Computed values

Compound & Space group & System & Method & Result \\
\hline
Ge$_{5}$Si$_{3}$ & P3m1, trigonal & +1.6% strain along [1-100], no Poisson relaxation & GFN1-xTB (tight binding) & E(ε) − E(0) 2.366 meV per atom; uniaxial stress (tension positive) 1.980 GPa \\
Ga2TeSe & Fmmm & +1% biaxial strain in the (001) plane, other dimensions held & PBE & E(ε) − E(0) 0.950 meV per atom; avg. in-plane stress (+ = tension) 0.704 GPa \\
monoclinic Ga6InAlP2As6 & No. 8 & +0.75% [100]/[010] shear strain & GFN1-xTB (tight binding) & E(ε) − E(0) 0.105 meV per atom; shearing stress (τ) 0.208 GPa \\
LaAlH$_{6}$ & R-3m, rhombohedral & +0.5% equibiaxial strain in (0001) & MACE-MPA-0+D3(BJ) (machine-learned potential) & E(ε) − E(0) 0.228 meV per atom; avg. in-plane stress (+ = tension) 0.758 GPa \\